Relaxed structures from a DFT study of the gas-phase ligand exchange WO2Cl2 + Ga(CH3)3 → WO2(CH3)Cl + Ga(CH3)2Cl

They can include metastable forms and fragments. Learned potentials proposed many of the starting structures.

The products' complex (3 C, 2 Cl, 1 Ga, 9 H, 2 O and 1 W atoms, singlet), relaxed in ωB97X-D3(BJ):
18
pbc="F F F"
W -0.598 1.368 -1.273
Cl -1.059 3.342 -0.234
Cl -1.368 0.406 1.096
O 0.858 0.473 -0.88
O -0.3 1.955 -2.822
Ga 0.832 -0.407 0.928
C 1.929 0.731 2.071
H 1.752 0.506 3.134
H 3.001 0.588 1.863
H 1.678 1.789 1.9
C -2.134 0.059 -1.873
H -2.128 -0.125 -2.955
H -2.123 -0.882 -1.309
H -3.06 0.603 -1.602
C 0.702 -2.316 0.547
H -0.017 -2.495 -0.267
H 0.358 -2.868 1.435
H 1.677 -2.727 0.243

The reactants' complex (3 C, 2 Cl, 1 Ga, 9 H, 2 O and 1 W atoms, singlet), relaxed in ωB97X-D3(BJ):
18
pbc="F F F"
W -1.766 -0.778 -1.097
Cl -2.304 -2.213 0.597
Cl -2.431 1.318 -1.715
O -0.102 -0.991 -1.513
O -2.606 -1.601 -2.307
Ga 0.772 0.068 0.065
C 1.624 -1.343 1.121
H 0.927 -2.181 1.278
H 1.924 -0.964 2.111
H 2.525 -1.73 0.622
C 1.525 1.64 -0.827
H 1.81 2.409 -0.091
H 2.424 1.381 -1.407
H 0.787 2.086 -1.512
C -1.091 0.577 0.934
H -0.94 1.669 0.94
H -2.193 0.493 0.869
H -0.885 0.16 1.933
